Simulation summary

Ca<sub>7</sub>Ru<sub>2</sub>O<sub>12</sub> (R32); DFT-r2SCAN; bulk modulus 107 GPa
BaCa<sub>2</sub>(AsO<sub>4</sub>)<sub>2</sub> (R-3); DFT-HSE06; calculated E<sub>gap</sub> 6.0 eV
rock salt SnSb (Fm-3m); r2SCAN+rVV10; bulk modulus 61 GPa
Ti<sub>2</sub>Nb<sub>7</sub>S<sub>14</sub>(001) slab (Cmcm); DFT-r2SCAN; workfunction 3.5 eV
ZrMnFe (P-4m2); DFT-r2SCAN; volume 15 Å^3/atom
SrMg<sub>4</sub> (P4/nmm), no spin; DFT-r2SCAN; E<sub>f</sub> 0.0 eV atom⁻¹
K<sub>4</sub>MgTi<sub>4</sub>Te<sub>9</sub> (P3m1); DFT-r2SCAN; volume 31 Å^3/atom
Ti<sub>15</sub>FeC<sub>16</sub> (Im-3m); DFT-r2SCAN (remark: the magnetic order is undecided); magnetic moment 0.1 Bohr magnetons per atom